{"formula": "tetragonal W2Mo5(001) slab", "sg": "I4/mmm", "case": "11.0 Å film", "xc": "r2SCAN+SOC", "work function [eV]": 3.82}
{"formula": "monoclinic Y4CTe2(001) slab", "sg": "C2/m", "case": "21.8 Å film", "xc": "PBEsol", "work function [eV]": 2.90}
{"formula": "cubic WRu2Zn(110) slab", "sg": "Fm-3m", "case": "4.3 Å film", "xc": "PBEsol+DMFT", "largest lasting moment of a d shell in the paramagnet [μB]": 0.136, "largest instantaneous moment of a d shell [μB]": 1.513, "mass enhancement of the quasiparticles": 1.169}
{"formula": "tetragonal Pt6PdAl", "sg": "P4/mmm", "case": "neutral Pt on the Al site, 32-atom cell", "xc": "r2SCAN", "mean outward shift of the defect site's first shell of neighbours [Å]": 0.036, "largest shift of a host atom [Å]": 0.049}